| formula | symmetry | functional | hole mass (harmonic mean over directions) [m_e] |
|---|---|---|---|
| Sn5CdTe3Se3 | P1, no. 1 | BEEF-vdW | 0.189 |
| LiBa4B3N6 | Im-3m, no. 229 | AK13 | 0.971 |